Calculated properties

## SnSi (space group F-43m)
LDA results
computed direct gap Eg,dir: 0.479 eV

## O6SW (space group P4/mmm), at 3 GPa
LAK results
electronic DOS in a window of about ±0.2 eV centered on the Fermi energy: 0.266 states/eV per atom

## Zn3SSeTe (space group Imm2)
Stillinger-Weber (force field) results
bulk modulus: 86 GPa

## Al4SSe2Te (space group P3m1)
PBE+D3(BJ) results
remark: without LO-TO splitting
highest phonon wavenumber at q = 0 (without LO–TO splitting): 462 1/cm